formula & space group & system & lab value & functional & remark & result \\
\hline
CsCaBr3(10-10) surface & P63/mmc, no. 194 & 6.7-Å-thick slab & - & DFT (LDA) & - & electron affinity 2.1 eV \\
TiRh3 & Pm-3m, no. 221 & neutral Ti vacancy (V_Ti), 32-atom simulation cell & - & DFT-r2SCAN & - & mean outward shift of the defect site's first shell of neighbours -0.021 Å; largest shift of a host atom 0.021 Å \\
sinoite (Si2N2O) & - & (110) slab, 14.1-Å-thick slab & - & PBE0@PBE & - & electron affinity 2.1 eV \\
L10 PdNi(110) surface & - & 9.4-Å-thick slab & - & MEAM (force field) & - & surface energy 1.7 J/m² \\
Mn3In & P-6m2, no. 187 & - & Mn3In (gamma-brass (D8_2) type, I-43m): saturation moment per atom 0.038 μB (77 K) & DFT-PBE & doubtful & magnetic moment 1.0 μB per atom \\
MgMnGe & P4/nmm & (001) surface, 12.9 Å film & - & DFT-PBEsol & - & work function 3.6 eV \\
In3AlGa2N6 & Cm, no. 8 & - & - & DFT-PBEsol & - & calculated band gap 0.4 eV \\
Sc2InN3 & I4/mmm, no. 139 & substitutional Si impurity at the N site (Si_N) (next to 4 In and 2 Sc), substitution level 1/15 & - & DFT-PBE & - & lattice constant a 3.283 Å; lattice constant c 14.22 Å; mean distance from the doped site to its 6 nearest neighbours 2.520 Å; change in volume per atom 5.848 % \\
Bi4Sb2Te9 & P-1, no. 2 & - & - & DFT-PBE & - & calculated widest gap near the Fermi level 0.327 eV; calculated gap between filled and empty levels 0.327 eV \\
HfTiZr2O8 & C222, no. 21 & substitutional Y impurity at the Zr site (Y_Zr), substitution level 1/6 & - & DFT-r2SCAN & - & lattice constant a 5.634 Å; lattice constant b 10.48 Å; lattice constant c 5.587 Å; mean distance from the doped site to its 6 nearest neighbours 2.237 Å; change in volume per atom 1.723 % \\
Ti3NbCo8 & P-4m2, no. 115 & neutral Ti vacancy (V_Ti) (next to 12 Co and 4 Ti), 24-atom simulation cell & - & DFT (LDA) & - & density of states within about 0.4 eV of the Fermi level 1.406 states/eV per atom \\
SnGe2Se3 & P3m1, no. 156 & - & - & DFT-PBE & - & calculated smallest direct gap 0.210 eV \\